First-principles data

compound; space group; system; experiment; functional; result
TiNb3O6; R-3, no. 148; -; -; r²SCAN; bulk modulus 164 GPa
BaPbO3; Imma; -; BaPbO3 (perovskite type): density = 8.352 g/cm³ (X-ray cell volume); r²SCAN; "density 8.26 g/cm³; energy above competing phases -30 meV/atom; cohesive energy 4.59 eV/atom"
BaBe2N2; I4/mcm, no. 140; -; -; r²SCAN; formation energy -1.15 eV/atom
Na4TeO5; P-1, no. 2; -; -; HSE06; "calculated least direct gap 4.16 eV; calculated band gap with spin-orbit coupling 4.03 eV"
ZrNb2C3; Immm, no. 71; -; -; r²SCAN; "density 7.35 g/cm³; energy above competing phases 16 meV/atom; cohesive energy 7.67 eV/atom; states at Fermi level 0.31 per eV per atom"
Y2MoO6; P42/mnm; -; -; r²SCAN; "mean voltage with Li down to 0.05 V 1.40 V; capacity for Li down to 0.05 V 435 mAh/g; change of volume with Li down to 0.05 V 34 %"
Sc3Fe7B2; R-3m, no. 166; -; -; r²SCAN; bulk modulus 146 GPa
LiNi2Ir; Cmmm, no. 65; -; -; r²SCAN; volume 11.7 Å³/atom
SrIr2; Fd-3m; -; -; r²SCAN; "density 13.73 g/cm³; energy above competing phases 52 meV/atom; cohesive energy 5.67 eV/atom; states at Fermi level 0.63 per eV per atom"
GaSI; Pca21, no. 29; -; -; HSE06; calculated least direct gap 3.04 eV
Ag2Al2Te3S; C2, no. 5; -; -; r²SCAN+rVV10; "density 5.14 g/cm³; energy above competing phases 37 meV/atom; cohesive energy 3.55 eV/atom"
Ca5Al2Sb6; Pbam, no. 55; -; optical gap = 0.65 eV (Ca5Ga2As6 type, optical absorption); r²SCAN+rVV10; calculated least direct gap 0.37 eV
Zn3MnCr8Se16; R3m, no. 160; -; -; r²SCAN; magnetic moment 1.04 μB/atom
Sb3AsTe3; R3m; -; -; r²SCAN; volume 31.5 Å³/atom
CaVTeO6; P-31c, no. 163; -; -; r²SCANh; "band gap by r2SCANh 2.09 eV; excess of the least direct gap over the band gap by r2SCANh 0.01 eV"
CdSnSbP; I212121, no. 24; -; -; r²SCAN+rVV10; volume 29.5 Å³/atom
Hf3Co8Ga; R3m, no. 160; -; -; r²SCAN; bulk modulus 179 GPa
Sc5Si2Te2; Cmce, no. 64; without spin polarization; -; r²SCAN; "shear modulus 48.7 GPa; Young's modulus 120 GPa"
CuIn3Sb2Te2; P-4m2; -; -; r²SCAN+rVV10; volume 32.2 Å³/atom
Cr3CAs; Cmcm, no. 63; -; -; r²SCAN; "largest atomic moment 2.53 μB; magnetisation 0.55 T; size of the spin polarisation at Fermi level 79 %; lead of parallel spins over the best other order -149 meV per magnetic atom"
CoMnV4O12; C2, no. 5; -; -; r²SCAN+U; formation energy -2.23 eV/atom
zinc-blende MgTe; -; -; -; diffusion Monte Carlo on cohesion (with LDA's fixed nodes, against r²SCAN); correction by diffusion Monte Carlo to the cohesive energy 0.04 eV per atom
L12 TaIr3(110) surface; -; -; -; r²SCAN; work function 4.43 eV
Ti2SnO6; P-31m, no. 162; -; -; r²SCAN+U+rVV10; "density 5.35 g/cm³; energy above competing phases 41 meV/atom"